Task: estimate the HSE06 result for the hafnium–vacancy complex (Hf_Ga–V_Ga) in beta-gallium oxide (lowest-energy configuration for each charge state) (remark: the supercell may bias an open shell's anisotropy; its two charges lie on unlike sites or axes; not checked against measurements).
Answer: Fermi level above EV at which the stable charge state changes between 0 and -2, for a hydrostatic volume change of -1.5% 1.877 eV, Fermi level above EV at which the stable charge state changes between 0 and -2, for a hydrostatic volume change of +1.5% 1.797 eV, thermodynamic transition level ε(0/-2) relative to the valence band maximum under -2% biaxial strain in the (001) plane 1.841 eV, thermodynamic transition level ε(0/-2) relative to the valence band maximum under +2% biaxial strain in the (001) plane 1.664 eV, (0/-2) charge transition level above the VBM at -1% strain under uniaxial stress along [100] 1.865 eV and (0/-2) charge transition level above the VBM at +1% strain under uniaxial stress along [100] 1.799 eV